DFT results

bridgmanite (MgSiO3) in Pnma
functional: DFT-r2SCAN
average self-force constant of Mg: 171 N/m
average self-force constant of Si: 462 N/m
average self-force constant of O: 306 N/m

Ga5 H1 O8 in #186
functional: DFT-r2SCAN
average self-force constant of Ga: 301 N/m
average self-force constant of O: 271 N/m
average self-force constant of H: 255 N/m

As1 Pt1 S4 in #12
functional: r2SCAN+rVV10
average self-force constant of Pt: 353 N/m
average self-force constant of As: 150 N/m
average self-force constant of S: 131 N/m

Ba2BiCmO6 in #14
functional: DFT-r2SCAN
average self-force constant of Ba: 82 N/m
average self-force constant of Bi: 444 N/m
mean on-site interatomic force constant (IFC) for curium: 233 N/m
average self-force constant of O: 124 N/m

Al1 Mg1 S4 Y1 in #74
functional: DFT-r2SCAN
average self-force constant of Y: 158 N/m
average self-force constant of Mg: 72 N/m
average self-force constant of Al: 166 N/m
average self-force constant of S: 122 N/m

Ag1 La1 S3 Sr1 in #11
functional: r2SCAN+rVV10
average self-force constant of Ag: 57 N/m
average self-force constant of Sr: 70 N/m
average self-force constant of La: 123 N/m
average self-force constant of S: 91 N/m

Y2SnSe4 in C2/m
functional: r2SCAN+rVV10
average self-force constant of Y: 118 N/m
average self-force constant of Sn: 49 N/m
average self-force constant of Se: 83 N/m

Ba1 Ni2 O7 Sn2 in #139
functional: r2SCAN+U
average self-force constant of Ba: 101 N/m
average self-force constant of Ni: 196 N/m
average self-force constant of Sn: 425 N/m
average self-force constant of O: 187 N/m

Ag1 Cu2 Nb1 Se4 in #111
functional: r2SCAN+rVV10
average self-force constant of Ag: 68 N/m
average self-force constant of Cu: 89 N/m
average self-force constant of Nb: 333 N/m
average self-force constant of Se: 146 N/m

Ca1 N2 Sr1 Zn1 in #107
functional: DFT-r2SCAN
average self-force constant of Sr: 128 N/m
average self-force constant of Ca: 87 N/m
average self-force constant of Zn: 231 N/m
average self-force constant of N: 164 N/m

double perovskite Y2NiMnO6
functional: r2SCAN+U
average self-force constant of Y: 218 N/m
average self-force constant of Ni: 220 N/m
average self-force constant of Mn: 468 N/m
average self-force constant of O: 196 N/m

Ca4MnO5 in I4/m
functional: r2SCAN+U
average self-force constant of Ca: 160 N/m
average self-force constant of Mn: 91 N/m
average self-force constant of O: 123 N/m

Al1 Fe1 O5 P1 in #14
functional: r2SCAN+U
average self-force constant of Fe: 166 N/m
average self-force constant of Al: 465 N/m
average self-force constant of P: 1036 N/m
average self-force constant of O: 357 N/m

Al2 Zr3 in #136
functional: DFT-r2SCAN
average self-force constant of Zr: 119 N/m
average self-force constant of Al: 130 N/m

MnGa2Se4 in I-42m
functional: DFT-r2SCAN
average self-force constant of Mn: 104 N/m
average self-force constant of Ga: 148 N/m
average self-force constant of Se: 125 N/m

Ag1 O8 P2 Ru1 in #12
functional: DFT-r2SCAN
average self-force constant of Ag: 106 N/m
average self-force constant of Ru: 595 N/m
average self-force constant of P: 855 N/m
average self-force constant of O: 325 N/m

Cd2SnSiAs4 in I-42m
functional: r2SCAN+rVV10
average self-force constant of Cd: 101 N/m
average self-force constant of Sn: 144 N/m
average self-force constant of Si: 184 N/m
average self-force constant of As: 152 N/m

SrTiF6·2H2O in #14
functional: DFT-r2SCAN
average self-force constant of Sr: 126 N/m
average self-force constant of Ti: 506 N/m
average self-force constant of O: 580 N/m
average self-force constant of H: 280 N/m
average self-force constant of F: 123 N/m

Ba2VN3 in Cmce
functional: DFT-r2SCAN
average self-force constant of Ba: 90 N/m
average self-force constant of V: 596 N/m
average self-force constant of N: 196 N/m

Cl1 O4 S1 Tl1 Zn1 in #14
functional: DFT-r2SCAN
average self-force constant of Tl: 24 N/m
average self-force constant of Zn: 169 N/m
average self-force constant of S: 1205 N/m
average self-force constant of Cl: 70 N/m
average self-force constant of O: 360 N/m

Bi8 K2 Se13 in #12
functional: r2SCAN+rVV10
average self-force constant of K: 27 N/m
average self-force constant of Bi: 88 N/m
average self-force constant of Se: 76 N/m

Au1 Cs1 K2 O2 in #62
functional: DFT-r2SCAN
average self-force constant of Cs: 40 N/m
average self-force constant of K: 41 N/m
average self-force constant of Au: 196 N/m
average self-force constant of O: 123 N/m

Cr1 O7 Rb1 V2 in #13
functional: r2SCAN+U
average self-force constant of Rb: 37 N/m
average self-force constant of Cr: 354 N/m
average self-force constant of V: 621 N/m
average self-force constant of O: 255 N/m

orthorhombic CaHfO3 in Pnma
functional: DFT-r2SCAN
average self-force constant of Ca: 121 N/m
average self-force constant of Hf: 380 N/m
average self-force constant of O: 189 N/m

Bi1 Mg2 O4 in #227
functional: DFT-r2SCAN
average self-force constant of Bi: 336 N/m
average self-force constant of Mg: 157 N/m
average self-force constant of O: 150 N/m

Ge10 Sc11 in #139
functional: DFT-r2SCAN
average self-force constant of Sc: 112 N/m
average self-force constant of Ge: 114 N/m

Ge3 La4 in #220
functional: DFT-r2SCAN
average self-force constant of La: 77 N/m
average self-force constant of Ge: 73 N/m

Ag3 Bi3 S8 Sn1 in #166
functional: DFT-r2SCAN
average self-force constant of Ag: 31 N/m
average self-force constant of Bi: 89 N/m
average self-force constant of Sn: 152 N/m
average self-force constant of S: 78 N/m

Ca2 F6 Sr1 in #139
functional: DFT-r2SCAN
average self-force constant of Sr: 159 N/m
average self-force constant of Ca: 127 N/m
average self-force constant of F: 85 N/m

Cu1 In4 Mn1 S8 in #160
functional: DFT-r2SCAN
average self-force constant of Cu: 49 N/m
average self-force constant of Mn: 101 N/m
average self-force constant of In: 128 N/m
average self-force constant of S: 117 N/m

Mg1 Mo1 O6 Sr2 in #14
functional: DFT-r2SCAN
average self-force constant of Sr: 99 N/m
average self-force constant of Mg: 181 N/m
average self-force constant of Mo: 586 N/m
average self-force constant of O: 199 N/m

MnFe2Sn3 in Cmmm
functional: DFT-r2SCAN
average self-force constant of Mn: 143 N/m
average self-force constant of Fe: 128 N/m
average self-force constant of Sn: 121 N/m